monoclinic gallium(III) oxide, defect pair of an iron substitutional on gallium and a zinc substitutional on gallium, charge -1, spin 5/2, on the Ga site with 4 O at a mean 1.84 Å and the Ga site with 6 O at a mean 2.00 Å, about C1 symmetry, nucleus: Fe with 6 O at 1.88 to 2.17 Å, part of the defect and with the most spin by HSE (remark: transition-metal guests' couplings missed their lab check; the orbital term is left out, and may be large) -> isotropic hyperfine constant a of iron-57 -20.1 MHz, iron-57 axial hyperfine constant (A∥ − A_iso)/2 0.08 MHz